Task: estimate the DFT (r2SCAN) result for diffusion of the pair of substitutional Si and a vacancy on Hf sites along the (100) twin boundary in monoclinic HfO2 (charge -4) (remark: this method missed its lab check; no finite-size charge correction).
Answer: migration barrier (along [010]) 4.17 eV, migration barrier (along [001]) 4.01 eV and migration barrier in the easiest direction minus the bulk's -0.21 eV

Q: What does optB86b-vdW on r²SCAN geometries give for Pt migration by the vacancy mechanism in NbC in Fm-3m (on C's site, paired with a vacancy of C) (remark: not checked against measurements; activation energies built on it missed their lab check)?
A: The migration barrier (in all three dimensions) is 3.10 eV and the top of the highest hop in which the guest moves (above the lowest guest-vacancy pair) is 2.63 eV.

Q: What does DFT (r2SCAN) give for diffusion of interstitial Ge in rhodium silicide in Pnma, orthorhombic (axes b < a < c) (remark: not checked against measurements)?
A: The migration barrier (along [010]) is 1.05 eV, the migration barrier (within the (100) plane) is 1.36 eV, the migration barrier (in all three dimensions) is 1.94 eV, the solution energy at the highest saddle (against bulk Ge) is 3.88 eV, the energy of the true interstitial above the lowest form, where it takes a host atom's site is 1.03 eV and the migration barrier as a true interstitial, never resting on a host atom's site is 0.88 eV.

Task: estimate the DFT (PBEsol) result for diffusion of the interstitial O along the coincidence interface of C54 TiSi2(001) with N-terminated TiN(111) (matched at 7:19 surface cells, rotated by 4.2°, TiN strained by -3.1% and -3.6%, with a the shortest axis and c the longest) (remark: the same calculation in r2SCAN missed its lab check; an idealized interface; some host atoms leave their sites in the lowest form).
Answer: migration barrier (along [110]) 1.26 eV, migration barrier (in the plane, perpendicular to [110]) 1.26 eV, migration barrier in the easiest direction minus the bulk's 0.90 eV and migration barrier in the easiest direction minus the bulk's, plus the segregation energy -1.54 eV